{"formula": "PtSnS4", "case": "2D slab, uniaxial strain ε_xx = +1%, x ∥ shortest lattice vector", "xc": "BLYP", "valence band maximum below the vacuum level [eV]": 6.1}
{"formula": "GeSnSe4", "case": "sheet", "xc": "DFT (LDA)", "valence band maximum below the vacuum level [eV]": 5.9}
{"formula": "BN", "case": "2D slab", "xc": "DFT-PBE", "valence band maximum below the vacuum level [eV]": 5.8}
{"formula": "GeSe", "case": "2D slab, +1.5% in-plane biaxial strain", "xc": "PW91", "valence band maximum below the vacuum level [eV]": 4.8}